w-aluminium nitride, (Li$_\text{Al}$–Sc$_\text{Al}$) defect complex, charge 0, spin 1, about Cs symmetry, nucleus: Al with 4 N at 1.87 to 1.91 Å, 1.91 Å from the atom with the most spin, mean of 2 alike / HSE06 (remark: the isotropic part lacks core polarization) / principal ²⁷Al hyperfine coupling of smallest magnitude: -9.58 MHz / intermediate-magnitude principal value of the ²⁷Al hyperfine tensor: -12.1 MHz / largest-magnitude principal value of the ²⁷Al hyperfine tensor: -12.4 MHz
α-aluminium oxide, (La$_\text{Al}$–Zr$_\text{Al}$) defect complex, charge +2, spin 1/2, about C1 symmetry, nucleus: Al with 6 O at 1.78 to 2.03 Å, 1.97 Å from the atom with the most spin / HSE06 (remark: the isotropic part lacks core polarization) / principal ²⁷Al hyperfine coupling of smallest magnitude: -12.3 MHz / intermediate-magnitude principal value of the ²⁷Al hyperfine tensor: -13.8 MHz / largest-magnitude principal value of the ²⁷Al hyperfine tensor: -14.6 MHz